Computed values

Calculations on molybdic oxide (MoO3) (space group P6_3/m) (temperature: 300) with r²SCAN+U yield a lattice thermal conductivity along c at 300 K by the Boltzmann equation in r2SCAN+U of 9.29 W/(m K).
With r2SCAN, we obtain for TlAgZn2As2S6 (101) (space group I-42m) (remark: perhaps lowered by a distortion) a surface energy of 0.33 J/m².
Calculations on La2Pd15Au2 (space group R-3m) with r2SCAN yield a volume of 17.4 Å³ per atom.
Calculations on TlRh5S8 (space group P-1) with r2SCAN yield a density of 6.15 g/cm³, an energy above competing phases of 26 meV/atom and a cohesive energy of 4.36 eV/atom.
With r2SCAN, we obtain for Nb5Se4 (110) (space group I4/m) a surface energy of 0.60 J/m².
With r²SCAN+U, we obtain for Cs3NiO3 (space group P2_1/c) a share of the positive part of the expansion at 300 K that modes with a negative Grüneisen parameter cancel, by r2SCAN+U of 1 %.
With phonons alone in r²SCAN, at 300 K, we obtain for Ni3IrZn4 (space group P4/mmm) a mean free path of electrons at 300 K in r2SCAN of 16.1 nm.
Calculations on Mg4Ti2Ta3N9 (space group C2/m) with r²SCAN, for the best-conducting or the mean polarisation yield an energy of the lowest plasmon for the best-conducting or the mean polarisation of 2.06 eV.